| Formula | Symmetry | Case | Theory | Remark | net magnetic moment μ [μB per atom] |
|---|---|---|---|---|---|
| Sc$_2$MnCo$_3$ | Cmmm | - | optB88-vdW | - | 0.75 |
| FeAu2In | Pmmm | +3% uniaxial strain along [100] | vdW-DF-C09 | - | 0.00 |
| FeNi2Se4 | C2/m | spins up-up-down | BLYP | - | 0.04 |
| CrBr$_2$ | Cmc2$_1$ | - | rVV10 | not the ground state | 1.33 |
| CoPt$_5$Cu$_4$ | P4/mmm | - | DFT (LDA) | - | 0.26 |
| MnPt$_9$Au$_2$ | P4/mmm | -1.5% biaxial strain in the (100) plane | DFT (r2SCAN) | doubtful: the run may have ended in a false, metastable or unconverged electronic or spin state | 0.02 |
| Fe3Co4Mn3 | P3m1 | - | hybrid DFT (HSE06) | - | 2.82 |
| Fe$_3$Pt$_{12}$Al | P4/mmm | - | DFT (r2SCAN) | not the ground state | 0.91 |